Calculated properties

Calculations on the (110) surface of Mg3ZnS4 (Pmn21) with r2SCAN+rVV10 yield a surface formation energy of 0.70 J m-2.
With PBEsol, we obtain for the (022̄1) facet of rhombohedral Ta₂V₃Mn intermetallic (R3̄m) (spin polarisation off) a surface formation energy of 3.36 J m-2.
With r2SCAN+rVV10, we obtain for the (110) surface of LiSc3Pt4 (Im-3m) a surface formation energy of 1.45 J m-2.
With PBEsol, we obtain for the (101) surface of Tc5Si3 (I4/mcm) a surface formation energy of 2.29 J m-2.
Calculations on the (010) facet of orthorhombic cesium strontium chloride (Pnma) with r2SCAN+rVV10 yield a surface formation energy of 0.30 J m-2.
With r2SCAN, we obtain for the (010) facet of orthorhombic Sr₂BiVO₆ (strontium bismuth vanadium oxide) (Cmc2₁) a surface formation energy of 0.58 J m-2.
With r2SCAN+rVV10, we obtain for the (001) facet of tetragonal Nd₅Bi₄Te (neodymium bismuth telluride) (I4/m) a surface formation energy of 0.65 J m-2.
Calculations on the (103) facet of tetragonal Tc₂Ge (technetium germanide) (I4/mmm) with r2SCAN yield a surface formation energy of 1.76 J m-2.
Calculations on the (100) facet of monoclinic ZrNbTe₄ (zirconium niobium telluride) (C2/m) with r2SCAN+rVV10 yield a surface formation energy of 0.20 J m-2.
With r2SCAN+rVV10, we obtain for the (104̄) facet of monoclinic As₄Te₄ (P2₁/c) a surface formation energy of 0.24 J m-2.
Calculations on the (110) surface of Sc4AgZn3 (P4/mmm) with r2SCAN yield a surface formation energy of 1.40 J m-2.
With r2SCAN, we obtain for the (0001) surface of YCuSn (P63mc) a surface formation energy of 1.50 J m-2.
With r2SCAN, we obtain for the (301) surface of LiHgAsO4 (I-4) a surface formation energy of 0.40 J m-2.
Calculations on the (101̄2) facet of β-silver carbonate with r2SCAN (remark: perhaps lowered by a distortion) yield a surface formation energy of 0.29 J m-2.
Calculations on the (100) facet of cubic zinc nitrate (Pa3̄) with r2SCAN yield a surface formation energy of 0.29 J m-2.
Calculations on the (011̄8) facet of rhombohedral ordered Hf₀.₂₅Zr₀.₇₅N (R3̄m) with r2SCAN yield a surface formation energy of 1.59 J m-2.
Calculations on the (102) facet of tetragonal Er₄Cu₅P₇ (erbium copper phosphide) (I4̄2m) with r2SCAN yield a surface formation energy of 1.00 J m-2.
With r2SCAN, we obtain for the (111) facet of tetragonal Zr₄RuPd intermetallic (I422) a surface formation energy of 1.74 J m-2.
With r2SCAN+rVV10, we obtain for the (110) facet of tetragonal AgCd₂InSe₄ (silver cadmium indium selenide) (I4̄2m) a surface formation energy of 0.47 J m-2.
Calculations on the (21̄0) facet of triclinic Bi₁₇In₆SbO₃₆ (P1) with r2SCAN yield a surface formation energy of 0.37 J m-2.
Calculations on the (110) facet of cubic NaRh₄As₁₂ (sodium rhodium arsenide) (Im3̄) with PBEsol yield a surface formation energy of 1.14 J m-2.
With PBEsol, we obtain for the (101̄0) facet of hexagonal BaNbS₃ (barium niobium sulfide) (P6₃/mmc) a surface formation energy of 0.29 J m-2.
With r2SCAN, we obtain for the (110) facet of orthorhombic Cs₃IO₅ (Cmcm) a surface formation energy of 0.28 J m-2.
Calculations on the (031) facet of orthorhombic Fe₅Pd intermetallic (Cmmm) with r2SCAN yield a surface formation energy of 2.23 J m-2.